Calculated properties

hybrid DFT (HSE06) predicts that threefold vacancy beside Ti in HfO2 at Δμ(O) = −4 eV has a depth of the first electron of 2.48 eV, a relaxation energy of the first electron of 1.05 eV, an optical depth of the first electron of 3.53 eV, a correlation energy U of 0.724 eV and a binding energy of 0.527 eV.